Crystal; Space group; Case; Functional; Remark; Energy of substitution [eV]
Ga4P3As; Pm; Si substituting for P (site 5 of 6), 1 in 12; DFT-PBEsol; -; 1.63
HfSn4SSe9; -; Cl atom occupying a Se lattice site (site 2 of 9) in a sheet, 1/18 substitution; SevenNet-0 (machine-learned potential); -; -1.00
ZrGeO4 (zirconium orthogermanate); I41/a, No. 88; Zn atom occupying a Zr lattice site, 1/8 substitution; MS1; doubtful: it includes the strain energy of another functional's geometry; 11.51
ordered Hf0.5Ti0.5Nb3; Cmmm, No. 65; vanadium atom occupying a Nb lattice site (next to 2 Hf, 10 Nb and 2 Ti), 1/24 substitution; DFT-HSE06; doubtful: it includes the strain energy of another functional's geometry; 0.14
YCuBC; P4/nmm; Mn substituting for Cu, 1 in 8; DFT-PBEsol; -; -0.04
γ-CuTi-type TiAg; -; Hf atom occupying a Ti lattice site, 1/16 substitution; OFR2; doubtful: it includes the strain energy of another functional's geometry; 0.07
RbICl; P-1, No. 2; Cs atom occupying a Rb lattice site, 1/10 substitution; PET-OMat-S (machine-learned potential); -; -0.10
MgScIrNi; F-43m, No. 216; Au atom occupying an Ir lattice site, 1/8 substitution; r2SCAN+rVV10; -; 0.29
Ti2Sn; P63/mmc; Bi substituting for Sn, 1 in 12; rMS-RPBEl; doubtful: it includes the strain energy of another functional's geometry; 0.90
Co7Si; Fm-3m, No. 225; Sb atom occupying a Si lattice site, 1/4 substitution; optB88-vdW; doubtful: it includes the strain energy of another functional's geometry; 1.54
CaCuO2; P4/mmm, No. 123; N atom occupying an O lattice site, 1/16 substitution; DFT-PBEsol; -; 4.36
ordered Sn0.125Ge0.25Si0.625; Pm, No. 6; Ga atom occupying a Ge lattice site (next to 3 Si and 1 Sn), 1/8 substitution; DFT-HSE06; doubtful: it includes the strain energy of another functional's geometry; 0.61
scheelite-type barium tungsten oxide; I41/a, No. 88; Bi atom occupying a W lattice site, 1/4 substitution; mBEEF; -; 9.13
Hg2Zn5S6Te; R3m; F substituting for S (site 2 of 6), 1 in 18; DFT-PBEsol; -; -0.83
Pt5PbSi; P4/mmm, No. 123; Bi atom occupying a Si lattice site, 1/4 substitution; DFT-PBEsol; -; 3.76
L10 AuCu; P4/mmm, No. 123; W atom occupying a Cu lattice site, 1/16 substitution; DFT (LDA); doubtful: it includes the strain energy of another functional's geometry; 2.01
antiperovskite Mn4N; Pm-3m; Ag substituting for Mn (12-fold site), 1 in 32; PET-OMat-S (machine-learned potential); -; 0.53
TaReS4; P-1; Br substituting for S (site 3 of 4), 1 in 24; SevenNet-l3i5 (machine-learned potential); doubtful: it includes the strain energy of another functional's geometry; 0.13
Fr2ScAgCl6; I4/mmm, No. 139; O atom occupying a Cl lattice site, 1/18 substitution; r2SCAN+D3(BJ); -; 2.08
Ti3Ru; Fm-3m, No. 225; W atom occupying a Ti lattice site (next to 4 Ru and 4 Ti), 1/24 substitution; PET-OMat-S (machine-learned potential); -; 0.25
Sr2GeTe4; Ama2, No. 40; I atom occupying a Te lattice site (site 3 of 3), 1/16 substitution; PET-OMAD-S (machine-learned potential); -; -0.45
tetragonal strontium titanium oxide; I4/mcm, No. 140; W atom occupying a Ti lattice site, 1/8 substitution; r2SCAN+D3(BJ)-ATM; -; 3.86
kesterite-type copper zinc tin sulfide; -; Si atom occupying a S lattice site, 1/16 substitution; DFT-r2SCAN; -; 2.77
ε-InSe; P-6m2; Na substituting for Se (site 2 of 2), 1 in 16; optB86b-vdW; doubtful: it includes the strain energy of another functional's geometry; 1.24